{"formula": "ClF3 adsorbed on bare Ni(111)", "case": "coverage 1.20 per nm², reacted: split into Cl (on Ni) and 3 × F (on Ni), 3 Cl-F bonds opened", "xc": "r²SCAN+rVV10", "change in nonlocal dispersion energy on adsorption [eV]": -0.37}